GaAs [F-43m], P on Ga's site at the Ga core of the 90° Shockley partial, Burgers vector 1/6⟨112⟩, line along ⟨110⟩, glide plane (111), core structure: glide set, with the double-period reconstruction, one defect per 16.0 Å of line
functional: dielectric-dependent r²SCAN hybrid on r²SCAN geometries
remark: the same calculation in r2SCAN missed its lab check in Si; includes the potential of a charged line, which depends on the cell
segregation energy to the dislocation for charge state +2, sign chosen so that positive means attraction: 1.83 eV

SiC [P63mc], W substituting for Si at an a-type threading edge dislocation (TED), 4H polytype, Burgers vector 1/3⟨11-20⟩, line along [0001], glide plane (1-100), lowest core structure found, one defect per 10.1 Å of line
functional: HSE06 on r²SCAN geometries
remark: the same calculation in r2SCAN missed its lab check in Si; may not be converged with the cell's size; a better reconstructed core would probably bind less
segregation energy to the dislocation with EF at VBM + 0.97 eV, sign chosen so that positive means attraction: 3.58 eV
segregation energy to the dislocation with EF at VBM + 1.89 eV, sign chosen so that positive means attraction: 4.31 eV

GaP [F-43m], Li interstitial at the Ga-core 90° Shockley partial dislocation, Burgers vector 1/6⟨112⟩, line along ⟨110⟩, glide plane (111), core structure: glide set, with the double-period reconstruction, one defect per 15.4 Å of line
functional: r²SCAN
remark: this method missed its lab check in Si; includes the potential of a charged line, which depends on the cell
segregation energy to the dislocation with EF at VBM + 0.45 eV, sign chosen so that positive means attraction: 0.69 eV
segregation energy to the dislocation with EF at VBM + 1.27 eV, sign chosen so that positive means attraction: 0.69 eV

BAs [F-43m], Ge on B's site at the As core of the 30° Shockley partial, Burgers vector 1/6⟨112⟩, line along ⟨110⟩, glide plane (111), core structure: glide set, with its core atoms paired along the line, one defect per 13.5 Å of line
functional: r²SCAN
remark: this method missed its lab check in Si; includes the potential of a charged line, which depends on the cell
segregation energy to the dislocation for charge state +1, sign chosen so that positive means attraction: 0.50 eV

ZnS [F-43m], Cu on Zn's site at the S core of the 30° Shockley partial, Burgers vector 1/6⟨112⟩, line along ⟨110⟩, glide plane (111), core structure: glide set, unreconstructed, one defect per 15.2 Å of line
functional: r²SCAN
remark: this method missed its lab check in Si; only the best place tried, as it's hardly bound or is repelled; includes the potential of a charged line, which depends on the cell
dislocation binding energy with the Fermi level at the middle of the band gap, positive if attractive, defect charge -1 in the bulk and +1 at the dislocation core: -0.50 eV

AlN [P63mc], oxygen on the nitrogen sublattice at a threading screw dislocation with b = [0001], Burgers vector [0001], line along [0001], lowest core structure found, one defect per 10.0 Å of line
functional: r²SCAN
remark: this method missed its lab check in Si
segregation energy to the dislocation for charge state +1, sign chosen so that positive means attraction: 1.60 eV
segregation energy to the dislocation for charge state 0, sign chosen so that positive means attraction: 3.55 eV
segregation energy to the dislocation for charge state -1, sign chosen so that positive means attraction: 5.16 eV

Si [Fd-3m], interstitial Ar at the perfect 60° dislocation, Burgers vector 1/2⟨110⟩, line along ⟨110⟩, glide plane (111), core structure: glide set, with a 5/7 ring and its core atoms paired along the line, one defect per 15.4 Å of line
functional: HSE06 on r²SCAN geometries
remark: the same calculation in r2SCAN missed its lab check
segregation energy to the dislocation with EF at VBM + 0.23 eV, sign chosen so that positive means attraction: 4.65 eV
segregation energy to the dislocation with EF at VBM + 0.73 eV, sign chosen so that positive means attraction: 4.70 eV

GaN [P63mc], In on Ga's site at the perfect basal screw dislocation, Burgers vector 1/3⟨11-20⟩, line along ⟨11-20⟩, core structure: shuffle set, in the middle of a six-membered ring, one defect per 12.7 Å of line
functional: r²SCAN
remark: this method missed its lab check in Si
segregation energy to the dislocation with EF at VBM + 0.16 eV, sign chosen so that positive means attraction: 0.81 eV
segregation energy to the dislocation with EF at VBM + 2.15 eV, sign chosen so that positive means attraction: 0.81 eV

AlSb [F-43m], substitutional Zn on the Al site at the Al-core 30° Shockley partial, Burgers vector 1/6⟨112⟩, line along ⟨110⟩, glide plane (111), core structure: glide set, with its core atoms paired along the line, one defect per 17.5 Å of line
functional: r²SCAN
remark: this method missed its lab check in Si; includes the potential of a charged line, which depends on the cell
segregation energy to the dislocation with EF at VBM + 0.14 eV, sign chosen so that positive means attraction: 0.91 eV
segregation energy to the dislocation with EF at VBM + 1 eV, sign chosen so that positive means attraction: -0.05 eV

InP [F-43m], Se on P's site at the In core of the 30° Shockley partial, Burgers vector 1/6⟨112⟩, line along ⟨110⟩, glide plane (111), core structure: glide set, with its core atoms paired along the line, one defect per 16.7 Å of line
functional: HSE06 on r²SCAN geometries
remark: the same calculation in r2SCAN missed its lab check in Si; includes the potential of a charged line, which depends on the cell
segregation energy to the dislocation for charge state +1, sign chosen so that positive means attraction: 0.29 eV

Ge [Fd-3m], Co substituting for Ge at an undissociated screw dislocation, Burgers vector 1/2⟨110⟩, line along ⟨110⟩, core structure: glide set, reconstructed with a double period, one defect per 16.1 Å of line
functional: HSE06 on r²SCAN geometries
remark: the same calculation in r2SCAN missed its lab check in Si; an electronic state is unsure
segregation energy to the dislocation with EF at VBM + 0.17 eV, sign chosen so that positive means attraction: 0.93 eV
segregation energy to the dislocation with EF at VBM + 0.42 eV, sign chosen so that positive means attraction: 0.73 eV

ZnTe [F-43m], interstitial H at the perfect screw dislocation, Burgers vector 1/2⟨110⟩, line along ⟨110⟩, lowest core structure found, one defect per 17.3 Å of line
functional: HSE06 on r²SCAN geometries
remark: the same calculation in r2SCAN missed its lab check in Si
dislocation binding energy with the Fermi level at the middle of the band gap, positive if attractive, defect charge +1 in the bulk and -1 at the dislocation core: 1.45 eV
segregation energy to the dislocation for charge state +1, sign chosen so that positive means attraction: 0.92 eV
segregation energy to the dislocation for charge state -1, sign chosen so that positive means attraction: 1.50 eV

GaSb [F-43m], Si_Ga substitutional defect at a 90° Shockley partial with Sb core, Burgers vector 1/6⟨112⟩, line along ⟨110⟩, glide plane (111), core structure: glide set, with the double-period reconstruction, one defect per 17.3 Å of line
functional: HSE06 on r²SCAN geometries
remark: the same calculation in r2SCAN missed its lab check in Si; the core shifts or is rebuilt, so it depends on the defects' spacing; includes the potential of a charged line, which depends on the cell; an electronic state is unsure
segregation energy to the dislocation with EF at VBM + 0.1 eV, sign chosen so that positive means attraction: 0.04 eV
segregation energy to the dislocation with EF at VBM + 0.58 eV, sign chosen so that positive means attraction: 1.04 eV

C [Fd-3m], C-site Sn impurity at the 90-degree Shockley partial dislocation, Burgers vector 1/6⟨112⟩, line along ⟨110⟩, glide plane (111), core structure: glide set, with the double-period reconstruction, one defect per 10.1 Å of line
functional: HSE06 on r²SCAN geometries
remark: the same calculation in r2SCAN missed its lab check in Si; the core shifts or is rebuilt, so it depends on the defects' spacing
segregation energy to the dislocation with EF at VBM + 0.01 eV, sign chosen so that positive means attraction: 5.15 eV
segregation energy to the dislocation with EF at VBM + 4.81 eV, sign chosen so that positive means attraction: 6.37 eV

Ta [Im-3m], Ta_i at the 71° mixed 1/2⟨111⟩ dislocation, Burgers vector 1/2⟨111⟩, line along ⟨111⟩, glide plane (110), one defect per 8.5 Å of line
functional: GGA-PBEsol
remark: the same calculation in r2SCAN missed its lab check; may not be converged with the cell's size
Eb to the dislocation, positive if attractive: 3.98 eV

Zr [P63/mmc], manganese on the zirconium site at the prism-plane a-type edge dislocation, Burgers vector 1/3⟨11-20⟩, line along [0001], glide plane (1-100), one defect per 10.2 Å of line
functional: r²SCAN on PBEsol geometries
remark: this method missed its lab check in other metals
Eb to the dislocation, positive if attractive: -0.13 eV